- Rb2TeO3 in P321, trigonal, -0.75% equibiaxial strain in (0001): r2SCAN-L energy relative to the unstrained cell 0.691 meV/atom, mean in-plane stress, positive in tension -0.443 GPa